Computed values

With PBEsol ΔSCF on r2SCAN+rVV10 geometries, we obtain for a C atom (bonded to H, 2 C and Ru, and to Hf of the surface; one of 2 alike) of intact adsorbed RuCp2 on bare, unpassivated (001) surface of the monoclinic polymorph of HfO₂ (coverage 0.95 per nm²) (remark: not checked against measurements; the surface is metastable, as it has a lower form; a bond of the surface opens) a core-level C 1s binding-energy shift (relative to C bonded to H, 2 C and Ru in gaseous RuCp2) of 0.58 eV. With PBEsol ΔSCF on r2SCAN+rVV10 geometries, we obtain for a C atom (bonded to 2 H, C and Al; one of 3 alike) of intact adsorbed AlEt3 on dried amorphous SiO₂ substrate with exposed, strained silicon sites and 1.4 × 10¹⁴ free OH groups per cm² (coverage 0.69 per nm²) (remark: not checked against measurements; one small patch, and a learned potential made the glass; the surface is metastable, as it has a lower form; at best metastable, as a reacted form is lower) a carbon 1s core-electron binding energy shift (ΔCEBE) from C bonded to 2 H, C and Al in an isolated Al(C₂H₅)₃ molecule of -1.17 eV.